Computed values

## Cu5ZnO6 (space group Amm2)
DFT (r2SCAN) results
ρ: 6.236 g/cm^3
⟨dNN⟩: 1.956 Å
lattice parameter a: 3.954 Å
b lattice parameter: 3.803 Å
lattice parameter c: 16.96 Å
mean Cu-site bond distance (CN = 5): 2.052 Å

## hexagonal ZrMoN2 (space group #187)
DFT (r2SCAN) results
lattice parameter a: 3.641 Å
lattice parameter c: 4.473 Å
ρ: 6.956 g/cm^3
⟨dNN⟩: 2.102 Å

## tetragonal AgLiSe (space group #123)
PET-OMAD-S (machine-learned potential) results
remark: without LO-TO splitting
highest-frequency Γ mode without LO–TO splitting: 289 cm^-1

## GaS, sheet, +1% uniaxial strain in its plane, at right angles to a shortest lattice vector, other dimensions held
RPBE results
minimum optical phonon frequency ω_min at the Γ point (imaginary modes negative): 70.11 cm^-1

## NaNiRhF6 (space group P42nm)
PBE+U results
formation energy per atom: -2.3 eV per atom

## Sr2SiN2Cl2 (space group C2/m)
hybrid DFT (HSE06) results
theoretical energy gap: 3.9 eV

## tetragonal Cu2CN2 (space group #139)
WC results
orientationally averaged effective hole mass (harmonic average): 0.835 mₑ
modulus of rigidity (Hill average): 24.58 GPa
polycrystalline Young's modulus (Hill): 68.88 GPa
elastic stiffness c11: 141.5 GPa
elastic stiffness c12: 77.40 GPa

## orthorhombic FeCo3 (space group #65), +2.4% (001) biaxial strain, out-of-plane dimension fixed
DFT (PBEsol) results
net spin moment: 1.9 μ_B/atom

## GaAlP2 (space group P3m1)
PET-MAD-S 1.6 (machine-learned potential) results
modulus of rigidity (Hill average): 48.98 GPa
polycrystalline Young's modulus (Hill): 122.2 GPa
elastic stiffness c11: 151.8 GPa
elastic stiffness c12: 52.73 GPa
elastic stiffness c13: 34.90 GPa
elastic stiffness c33: 178.7 GPa

## D022 TaAl3
DFT (PBEsol) results
DOS near EF (about ±0.2 eV): 0.157 states/eV per atom
average electron speed at the Fermi level: 3.501 10⁵ m/s
free-carrier plasma energy averaged over all directions: 1.978 eV
ħω_p,ab: 1.935 eV
bare c-axis plasma frequency ωp,c: 2.061 eV
directionally averaged resistivity–mean free path product: 49.73 10⁻¹⁶ Ω m²

## hexagonal BAs (space group #194), (0001) plane strained biaxially by -3%
GFN1-xTB (tight binding) results
elastic strain energy: 60.92 meV atom⁻¹
mean in-plane normal stress in the tension-positive convention: -20.93 GPa

## orthorhombic HfZr2TiO8 (space group #38), at p = 8 GPa
DFT (PBE) results
theoretical energy gap: 2.8 eV